DFT results

Task: estimate the r2SCAN+rVV10 result for La2Ir in P-3m1.
Answer: geometric thickness of one layer (without vdW radii) 2.91 Å, lattice strain on going from bulk to free-standing monolayer 0.7 %, interlayer spacing in the crystal 6.68 Å and shortest interlayer contact 4.43 Å

Q: What does DFT (r2SCAN) give for the Ga$_{Sn}$–F$_{O}$ complex in rutile SnO$_2$ in P4$_2$/mnm, tetragonal?
A: The E$_b$ (F$_{O}$ (q = +1) + Ga$_{Sn}$ (q = -1) → (F$_{O}$–Ga$_{Sn}$) (q = 0), energy released on pairing) is 0.79 eV.

Q: What does r2SCAN with HSE06 band edges give for a N$_{O}$ center in M'-LuTaO$_4$ in P2/c, monoclinic (site 4g at 0.27 0.43 -0.0) (remark: further charges may be stable)?
A: The PL FWHM (300 K, electron capture, initial charge 0) is 0.68 eV.

Task: estimate the r2SCAN+U result for the (100) surface plane of orthorhombic perovskite ScCrO$_3$ (outermost layer 2 O, subsurface ScO, from the bulk band edges).
Answer: E$_{vac}$ − E$_{CBM}$ 2.7 eV

Q: What does DFT (r2SCAN) give for a V$_{In}$ (q = 0) center in c-In$_2$O$_3$ (site 24d at 0.28 0 0.25, In-rich)?
A: The formation energy of the unrelaxed defect is 10.41 eV and the change in total magnetization is 1 μB.

Task: estimate the DFT (r2SCAN) result for a random alloy of Lu$_{0.5}$Sc$_{0.5}$VO$_4$ in I4$_1$/amd, tetragonal.
Answer: ΔE$_{mix}$ 4.6 meV/atom, solid-solution interaction parameter W 0.111 eV per shared site, density 5.09 g/cm^3 and volume expansion relative to Vegard's rule 0.1 %

Task: estimate the DFT (r2SCAN) result for the (10-10) surface of SrAg5 in P6/mmm (ending in SrAg over Ag).
Answer: workfunction 3.0 eV

Task: estimate the DFT (r2SCAN) result for a neutral La vacancy in LaIr2Zn2 in P4/mmm (La-rich).
Answer: energy of formation 5.3 eV

Task: estimate the DFT (r2SCAN) result for the (001) surface plane of tetragonal SrNi$_2$Ge$_2$ in I4/mmm, tetragonal (outermost layer Ge, subsurface 2 Ni and, on the other side, outermost layer Sr, subsurface Ge).
Answer: average surface energy 1.08 J/m² and mean direction-averaged surface stress (tensile positive) 0.6 N/m

Task: estimate the r2SCAN+rVV10 result for the (010) surface of Bi3InS6 in Cmc21 (ending in 2 S over S and 3 Bi).
Answer: perpendicular relaxation of the outermost sulfur atoms away from the slab's central plane 0.22 Å

Q: What does r2SCAN+rVV10 give for the (1110) surface plane of tetragonal ordered Mg$_{0.4}$Cd$_{0.6}$Se in I$\bar{4}$m2, tetragonal (outermost layer Mg$_2$Cd$_3$Se$_5$, subsurface Mg$_2$Cd$_3$Se$_5$)?
A: The azimuthally averaged tensile surface stress is 0.2 N/m.

Task: estimate the hybrid DFT (HSE06) result for the (110) surface plane of monoclinic PdSeO$_4$ in C2/c, monoclinic (outermost layer a half layer of Pd, subsurface 2 O, from the bulk band edges).
Answer: E$_{vac}$ − E$_{CBM}$ 4.7 eV

Q: What does DFT (r2SCAN) give for the (10$\bar{1}$0) surface plane of trigonal BiNiTeO$_6$ in P$\bar{3}$1c, trigonal (outermost layer Ni (out of NiTe), subsurface 2 O, 2 O, Te (out of NiTe) and Bi$_2$O$_4$)?
A: The azimuthally averaged tensile surface stress is 0.4 N/m.

Task: estimate the r2SCAN with HSE06 band edges result for a V$_{Cu}$ center in monoclinic Cu$_2$ZnSiSe$_2$S$_2$ in C2, monoclinic (in the growth that favours it most).
Answer: defect formation energy with E$_F$ halfway between the VBM and CBM 0.04 eV

Task: estimate the hybrid DFT (HSE06) result for the Ga$_{i}$–As$_{N}$ complex in alpha-GaN (remark: shallow levels aren't counted).
Answer: most positive stable charge state 3 e and lowest stable charge state 1 e

Q: What does hybrid DFT (HSE06) give for the Na$_{Ca}$–Na$_{Ca}$ complex in cubic CaF$_2$?
A: The E$_b$ (Fermi level at the host's own trapped hole's level, energy released on pairing) is 0.14 eV, the E$_b$ (E$_F$ at midgap, energy released on pairing) is -0.52 eV, the E$_b$ (E$_F$ at the CBM, energy released on pairing) is -0.52 eV and the E$_b$ (neutral defects, energy released on pairing) is 0.44 eV.